DFT results

reaction SiCl3OH* → SiCl3* + OH* on Si-terminated tetragonal WSi2(112) precovered with 12.9 O per nm², simulation cell of 1.24 nm² in the surface plane | rev-vdW-DF2 (remark: this method missed its lab check on clean surfaces' barriers; the surface itself rearranges; may include a further rebuilding of the surface; only an estimate, as no saddle converged; it binds differently on the clean surface; the clean surface's value is doubtful) | energy of the transition state less that on the clean surface, both relative to the gas: 0.63 eV
the reaction (CH3)3CNH2* → CH3C(CH2)(CH3)NH2* + H* on Ir(111) precovered with 3.1 acac per nm², 1.61 nm² cell, acac: acetylacetonate | r²SCAN+rVV10//rev-vdW-DF2 (remark: the same calculation in rev-vdW-DF2 missed its lab check on clean surfaces' barriers; the layer has a lower arrangement that the search missed; the layer rearranges into a higher form than its reference, and a lower one may exist; the search may have missed a lower arrangement of the layer; the clean surface's cell may differ in width) | energy of the transition state less that on the clean surface, both relative to the gas: 1.13 eV
reaction MoH2Cp2* → MoH2(Cp)* + (Cp)* on Mo(110) precovered with 10.3 CO per nm², simulation cell of 1.75 nm² in the surface plane | rev-vdW-DF2 (remark: this method missed its lab check on clean surfaces' barriers; the saddle has no imaginary mode on a rigid slab) | energy of the transition state less that on the clean surface, both relative to the gas: 2.67 eV
the reaction Rh(MeCp)(chd)* → Rh(MeCp)* + chd* on Rh(211) precovered with 11.2 H per nm², 1.78 nm² cell, chd: 1,3-cyclohexadiene | optB88-vdW//rev-vdW-DF2 (remark: the same calculation in rev-vdW-DF2 missed its lab check on clean surfaces' barriers; DFT didn't follow the whole path; an earlier saddle may be higher; the clean surface's value is doubtful; it binds differently on the clean surface) | energy of the transition state less that on the clean surface, both relative to the gas: 1.68 eV
the reaction CH3CH2OH* → CH2CH2OH* + H* on Ru(0001) precovered with 1.3 dmbd per nm², 1.59 nm² cell, dmbd: 2,3-dimethylbutadiene | rev-vdW-DF2 (remark: this method missed its lab check on clean surfaces' barriers; the clean surface's cell may differ in width) | energy of the transition state less that on the clean surface, both relative to the gas: 0.17 eV
reaction SiCl* → Cl* + Si* on Ni-terminated δ-Ni2Si(100) (axes b < a < c) precovered with 3.8 SiCl per nm², simulation cell of 1.05 nm² in the surface plane | rev-vdW-DF2 (remark: this method missed its lab check on clean surfaces' barriers; the clean surface's value is doubtful) | energy of the transition state less that on the clean surface, both relative to the gas: 0.10 eV
splitting of adsorbed Si2H6 into adsorbed SiH3SiH2 and one hydrogen adatom on Si-terminated TaSi2(10-12) with silicon predeposited at an areal density of 11.8 atoms/nm², simulation cell of 1.53 nm² in the surface plane | optB88-vdW//rev-vdW-DF2 (remark: the same calculation in rev-vdW-DF2 missed its lab check on clean surfaces' barriers; it binds differently on the clean surface; the clean surface's value is doubtful) | energy of the transition state less that on the clean surface, both relative to the gas: 1.19 eV
reaction Si2H6* → 2 SiH3* on Si-terminated tetragonal MoSi2(112) precovered with 2.4 (CH3)3CN per nm², simulation cell of 1.65 nm² in the surface plane | RPBE//rev-vdW-DF2 (remark: the clean surface's cell may differ in width) | energy of the transition state less that on the clean surface, both relative to the gas: 1.50 eV
elementary step N(CH3)2* → CH3NCH2* + H* on the Si termination of Mo3Si(110) at 11.8 nm⁻² O precoverage, simulation cell of 1.35 nm² in the surface plane | r²SCAN+rVV10//rev-vdW-DF2 (remark: the same calculation in rev-vdW-DF2 missed its lab check on clean surfaces' barriers; the layer has a lower arrangement that the search missed; the surface itself rearranges) | energy of the transition state less that on the clean surface, both relative to the gas: -0.25 eV
cleavage of SiHCl3* into SiCl3* and H* on the (111) face of Ni/Si-terminated NiSi predosed with 1.9 Me-amd per square nanometre, 1.54 nm² cell, Me-amd: N,N'-dimethylacetamidinate | rev-vdW-DF2 (remark: this method missed its lab check on clean surfaces' barriers; the layer rearranges into a higher form than its reference, and a lower one may exist; the search may have missed a lower arrangement of the layer; the clean surface's cell may differ in width) | energy of the transition state less that on the clean surface, both relative to the gas: 0.03 eV
the reaction Ru(CO)4* → Ru(CO)3* + CO* on Al-terminated RuAl(100) precovered with 14.9 Al per nm², 1.07 nm² cell | optB88-vdW//rev-vdW-DF2 (remark: the same calculation in rev-vdW-DF2 missed its lab check on clean surfaces' barriers; the layer is metastable; the clean surface's value is doubtful) | energy of the transition state less that on the clean surface, both relative to the gas: -0.11 eV
the reaction AlH(CH3)2* → Al(CH3)2* + H* on Al-terminated Al3Ta(110) precovered with 8.6 CH3 per nm², 1.4 nm² cell | RPBE//rev-vdW-DF2 (remark: the layer has a lower arrangement that the search missed; the layer rearranges into a higher form than its reference, and a lower one may exist; it binds differently on the clean surface) | energy of the transition state less that on the clean surface, both relative to the gas: 3.07 eV
elementary step NbBr5* → NbBr4* + Br* on the Si termination of NbSi2(10-12) at 16.9 nm⁻² Nb precoverage, simulation cell of 1.53 nm² in the surface plane | rev-vdW-DF2 (remark: this method missed its lab check on clean surfaces' barriers; the surface itself rearranges; counts from the reactant's rearranged layer; the layer is metastable; the clean surface was searched harder than the layer; only an estimate, as no saddle converged; the clean surface's value is doubtful; the top lies below the separated reactants or products) | energy of the transition state less that on the clean surface, both relative to the gas: -3.94 eV
reaction Si2Cl6* → 2 SiCl3* on Si-terminated C54-TiSi2(111) precovered with 8.8 Si per nm², simulation cell of 1.36 nm² in the surface plane | optB88-vdW//rev-vdW-DF2 (remark: the same calculation in rev-vdW-DF2 missed its lab check on clean surfaces' barriers; DFT didn't follow the whole path; the clean surface's value is doubtful) | energy of the transition state less that on the clean surface, both relative to the gas: 0.13 eV